Relaxed structures from a DFT study of Zn at the (20-21)[1-210] symmetric tilt grain boundary in hcp Ru

They can include metastable forms and reference structures, such as a clean host or a free molecule. Learned potentials proposed many of the starting structures, and made any amorphous part.

A bicrystal and its third vector (Ru131Zn), relaxed in r2SCAN:
132
Lattice="8.1123 0 0 -4.0562 8.8405 0 0 0 25.0798" pbc="T T T"
Ru 1.35 1.645 0
Ru 4.055 1.643 0
Ru 6.759 1.645 0
Ru -1.354 8.216 0
Ru 1.352 8.216 0
Ru 4.055 8.217 0
Ru -1.353 4.109 1.175
Ru 1.351 4.109 1.175
Ru 4.055 4.108 1.173
Ru -2.707 6.348 1.331
Ru -0.001 6.349 1.331
Ru 2.704 6.348 1.331
Ru 1.35 0.001 2.203
Ru 6.759 0.001 2.203
Ru -0.002 8.839 2.203
Ru -0.001 2.246 2.371
Ru 2.703 2.246 2.369
Ru 5.407 2.245 2.369
Ru -0.002 4.712 3.387
Ru 2.701 4.712 3.388
Ru 5.407 4.712 3.388
Ru -1.354 6.993 3.52
Ru 1.351 6.992 3.52
Ru 4.055 6.993 3.521
Ru -0.002 0.61 4.483
Ru 2.702 0.61 4.481
Ru 5.406 0.61 4.481
Ru 1.352 2.86 4.662
Ru 4.055 2.862 4.661
Ru 6.758 2.86 4.662
Ru -1.355 5.348 5.612
Ru 1.351 5.348 5.613
Ru 4.054 5.345 5.611
Ru -2.706 7.606 5.809
Ru -0.001 7.609 5.807
Ru 2.704 7.606 5.809
Ru 1.351 1.226 6.726
Ru 4.054 1.227 6.727
Ru 6.758 1.227 6.726
Ru -0.001 3.486 6.921
Ru 2.702 3.492 6.924
Ru 5.408 3.491 6.924
Ru -2.697 5.981 7.884
Ru -0.002 5.971 7.88
Ru 2.694 5.981 7.884
Ru -1.354 8.229 8.051
Ru 1.352 8.229 8.051
Ru 4.055 8.227 8.053
Ru -0.002 1.829 9.019
Ru 2.705 1.848 9.011
Ru 5.403 1.847 9.011
Ru -1.353 4.105 9.145
Ru 1.35 4.105 9.145
Ru 4.055 4.116 9.157
Ru -1.365 6.583 10.134
Ru 1.361 6.583 10.135
Ru 4.054 6.585 10.169
Ru 4.055 0.009 10.328
Ru -2.7 8.833 10.337
Ru 2.698 8.833 10.337
Ru 1.353 2.482 11.207
Ru 4.054 2.476 11.214
Ru 6.755 2.482 11.207
Ru -0.001 4.706 11.403
Ru 2.701 4.725 11.361
Ru 5.409 4.726 11.361
Ru -0.001 0.622 12.541
Ru 2.67 0.634 12.541
Ru 5.439 0.634 12.54
Ru -2.738 7.18 12.539
Zn -0.002 7.159 12.539
Ru 2.735 7.18 12.538
Ru -0.002 4.706 13.678
Ru 2.701 4.728 13.72
Ru 5.408 4.726 13.72
Ru 1.355 2.482 13.873
Ru 4.055 2.476 13.865
Ru 6.756 2.482 13.873
Ru -2.7 8.834 14.743
Ru 2.697 8.834 14.743
Ru 4.055 0.009 14.753
Ru -1.363 6.584 14.945
Ru 1.361 6.584 14.946
Ru 4.056 6.586 14.911
Ru -1.353 4.106 15.935
Ru 1.351 4.105 15.935
Ru 4.055 4.116 15.923
Ru -0.001 1.829 16.061
Ru 2.706 1.848 16.068
Ru 5.405 1.848 16.068
Ru -1.354 8.23 17.029
Ru 1.351 8.23 17.03
Ru 4.055 8.228 17.029
Ru -2.697 5.982 17.195
Ru -0.001 5.972 17.2
Ru 2.695 5.982 17.195
Ru -0.002 3.487 18.16
Ru 2.702 3.492 18.157
Ru 5.407 3.492 18.157
Ru 1.352 1.227 18.353
Ru 4.055 1.227 18.353
Ru 6.759 1.227 18.353
Ru -2.706 7.607 19.271
Ru -0.002 7.61 19.274
Ru 2.704 7.607 19.271
Ru -1.354 5.349 19.467
Ru 1.353 5.349 19.467
Ru 4.055 5.345 19.468
Ru 1.352 2.861 20.418
Ru 4.055 2.862 20.419
Ru 6.758 2.861 20.418
Ru 0 0.611 20.596
Ru 2.704 0.611 20.599
Ru 5.408 0.611 20.599
Ru -1.354 6.993 21.561
Ru 1.351 6.993 21.561
Ru 4.055 6.994 21.559
Ru -0.001 4.713 21.693
Ru 2.702 4.713 21.691
Ru 5.408 4.713 21.691
Ru -0.002 2.246 22.708
Ru 2.703 2.246 22.711
Ru 5.407 2.246 22.711
Ru 1.351 0.001 22.877
Ru 4.055 -0.001 22.877
Ru 6.76 0.001 22.877
Ru -2.707 6.348 23.749
Ru -0.001 6.349 23.749
Ru 2.704 6.348 23.749
Ru -1.353 4.109 23.905
Ru 1.351 4.109 23.905
Ru 4.055 4.108 23.906

A bicrystal and its third vector (Ru43Zn), relaxed in r2SCAN:
44
Lattice="2.7041 0 0 -1.352 8.8405 0 0 0 25.0989" pbc="T T T"
Ru 1.352 1.646 0
Ru 1.352 8.221 0
Ru 1.351 4.114 1.174
Ru -0.001 6.354 1.33
Ru 1.352 0.005 2.205
Ru -0.001 2.251 2.369
Ru -0.001 4.72 3.392
Ru 1.351 6.997 3.519
Ru -0.001 0.619 4.482
Ru 1.351 2.868 4.657
Ru 1.351 5.353 5.611
Ru -0.001 7.611 5.808
Ru 1.351 1.237 6.726
Ru -0.001 3.502 6.925
Ru -0.001 5.99 7.904
Ru 1.351 8.246 8.036
Ru -0.001 1.843 9.017
Ru 1.351 4.097 9.154
Ru 1.351 6.585 10.12
Ru 1.352 0.015 10.326
Ru 1.352 2.466 11.224
Ru -0.001 4.717 11.397
Ru 0 0.609 12.549
Zn 0 7.14 12.55
Ru 0 4.717 13.702
Ru 1.352 2.465 13.875
Ru 1.352 0.014 14.773
Ru 1.352 6.584 14.98
Ru 1.352 4.096 15.945
Ru 0 1.842 16.082
Ru 1.352 8.245 17.063
Ru 0 5.989 17.195
Ru 0 3.5 18.174
Ru 1.352 1.236 18.373
Ru 0 7.61 19.292
Ru 1.352 5.351 19.488
Ru 1.352 2.867 20.443
Ru 0 0.617 20.617
Ru 1.352 6.996 21.581
Ru 0 4.718 21.707
Ru 0 2.25 22.73
Ru 1.352 0.004 22.894
Ru 0 6.353 23.77
Ru 1.352 4.113 23.925
